{"formula": "[Ru(C4H3O6)(H2O)3] in water", "case": "octahedral, doublet, ligand bound by 1 alcohol O and 2 carboxyl O, protonated at alcohol O; ligand, in any protonation state: L-tartrate", "xc": "ωB97M-V/SMD//B3LYP-D4 with no outer waters", "Ru IAO atomic charge [e]": 1.31, "intrinsic atomic orbital charge on the L-tartrate ligand [e]": -1.86, "average intrinsic atomic orbital (IAO) charge per coordinated water molecule [e]": 0.18, "partial charge on the most positive H atom from intrinsic atomic orbital analysis [e]": 0.444, "net spin population (α − β) on Ru": 0.86}